At the transition-state theory on optB88-vdW//r²SCAN+rVV10 (no better than guessing on published processes) level, the initial uptake of MoCl5 after the inhibitor benzotriazole (100 Pa; a full layer wherever it stays) on adsorbate-free Mo(110) against non-crystalline Si$_{3}$N$_{4}$ with 4.3 NH$_{2}$ and 4.3 NH per square nanometre (precursor pressure at the surface 10 Pa) (remark: r2SCAN+rVV10 missed its lab check on sticking probabilities; first steps on ideal surfaces, not a film's selectivity; one patch of a glass that a learned potential made; the limits are for a further step that takes 1 s or no time; the slab has a lower form; this approach missed its lab check on selectivity; uptake on Mo(110) may be too high; uptake on Si3N4 is rough) shows a lower limit of log10 of the uptake-rate ratio Mo(110)/Si$_{3}$N$_{4}$ at 250 °C of 9.8, a lower limit of log10 of the uptake-rate ratio Mo(110)/Si$_{3}$N$_{4}$ at 400 °C of 8.9, a lower limit of log10 of the uptake-rate ratio Mo(110)/Si$_{3}$N$_{4}$ at 550 °C of 8.4, an upper limit of log10 of the uptake rate on Mo(110) over that on Si$_{3}$N$_{4}$ at 250 °C of 22.8, an upper limit of log10 of the uptake rate on Mo(110) over that on Si$_{3}$N$_{4}$ at 400 °C of 19.0 and an upper limit of log10 of the uptake rate on Mo(110) over that on Si$_{3}$N$_{4}$ at 550 °C of 16.6.